formula, system, functional, remark, stacking energy ΔE referenced to AbbA BcA [meV per unit cell], vdW gap d_vdW (atomic plane to atomic plane) [Å], "Δφ (electrostatic potential in vacuum, above minus below) [mV]"
bilayer of ZrSSe (S-Zr-Se from the bottom) on GaSe with its upper layer shifted 5/12 of the cell's long diagonal from AbbA AbC stacking, "letters read from the bottom, capitals for anions, all layers strained to one lattice, AbbA BcA stacking at 1/3", r2SCAN+rVV10, not checked against measurements, 9.33, 3.211, -115.1